Simulation summary

compound  symmetry  functional  near-Fermi-level density of states (DOS, window half-width ≈ 0.4 eV) [states/eV per atom]
SnGe2  C2/m  RPBE  0.075